[LAK on r2SCAN geometries] a-InGaZnO4 obtained at a quenching rate of 270 K ps⁻¹, O atom (bonded to 1 In and 2 Ga; 2.46 Å from the defect) at an O vacancy holding one H (charge -1; as H on metal; the missing O was bonded to 2 In and 1 Ga; nearest metals Zn at 1.5 Å, In at 1.9 Å, Zn at 2.1 Å, Zn at 2.6 Å and Ga at 3.0 Å) (remark: such values missed their lab check; a learned potential made the glass; metals trap two of the electrons, and in HSE06 such forms are almost never as stable as charge +1; includes a lasting rearrangement of the glass): oxygen-17 quadrupolar coupling C_Q = 4.29 MHz